Computed values

r²SCAN+D3(BJ) predicts that TiSn3S3Se5 (P3m1) (remark: doubtful) has a mean electron mass of 0.90 electron masses.

DFT-PBEsol predicts that rhombohedral CsRbHCl (#160) has a mean electron mass of 0.50 electron masses.

DFT-PBEsol predicts that orthorhombic Au2GeSiS4 (#42) has a mean electron mass of 0.45 electron masses.

rVV10 gives rhombohedral ZnPSe3 (#148) a mean electron mass of 0.14 electron masses.